PBEsol run on Al1 B1 N2 (P3m1), (0001)-plane biaxial strain: +1.5% finished: lowest zone-center optical phonon frequency (negative if imaginary) = 301.7 1/cm, direction-averaged optical dielectric constant = 4.946, orientationally averaged refractive index in the long-wavelength limit = 2.224, birefringence n_∥ − n_⊥ relative to the optic axis = -0.029
rigid-ion Morse (force field) run on Al1 Mg2 O8 Sc3 (R-3m) finished: lowest zone-center optical phonon frequency (negative if imaginary) = 181.0 1/cm
MACE-MPA-0 (machine-learned potential) run on Ga1 Mn3 (Pmm2) finished: lowest zone-center optical phonon frequency (negative if imaginary) = 100.7 1/cm
PBEsol run on MgZrIrIn (F-43m) finished: lowest zone-center optical phonon frequency (negative if imaginary) = 129.8 1/cm
PET-OMat-S (machine-learned potential) run on W2MoSi2 (P4/mbm) finished: lowest zone-center optical phonon frequency (negative if imaginary) = 25.78 1/cm
PBEsol run on HfTa3Nb2Ru6 (P4mm) finished: lowest zone-center optical phonon frequency (negative if imaginary) = 37.08 1/cm
SevenNet-l3i5 (machine-learned potential) run on Mo5 Ti3 (Im-3m) finished: lowest zone-center optical phonon frequency (negative if imaginary) = 120.3 1/cm
PBEsol run on Ca5Mg4Al (P4/mmm) finished: lowest zone-center optical phonon frequency (negative if imaginary) = 65.33 1/cm
PBEsol run on Ba1 Cu1 F1 Se1 (P4/nmm), fixed BaCuTeF cell finished: lowest zone-center optical phonon frequency (negative if imaginary) = -40.22 1/cm
SevenNet-0+D3(BJ) (machine-learned potential) run on Ba3 O9 Sc4 (R-3) (remark: doubtful) finished: lowest zone-center optical phonon frequency (negative if imaginary) = 47.74 1/cm
PET-OMat-S (machine-learned potential) run on Cr1 Fe4 Ti6 W1 (I4/mmm) finished: lowest zone-center optical phonon frequency (negative if imaginary) = 99.84 1/cm
CHGNet 0.3.0 (machine-learned potential) run on B2 Fe3 U1 (P6/mmm), (0001)-plane biaxial strain: +3% finished: lowest zone-center optical phonon frequency (negative if imaginary) = 60.91 1/cm
rigid-ion Morse (force field) run on tetragonal CaTiO₃ perovskite, -1.5% axial strain in the [110] direction finished: lowest zone-center optical phonon frequency (negative if imaginary) = -92.40 1/cm
PBEsol run on Co1 Cu1 Mo1 Rh1 (F-43m) (remark: not the ground state) finished: lowest zone-center optical phonon frequency (negative if imaginary) = 166.4 1/cm
PET-OMat-S (machine-learned potential) run on Fe12Mn3Ni (Pm-3m) finished: lowest zone-center optical phonon frequency (negative if imaginary) = 147.0 1/cm
r2SCAN+D3(BJ) run on C7H3F2N (P21/m), at 4 GPa finished: lowest zone-center optical phonon frequency (negative if imaginary) = 52.28 1/cm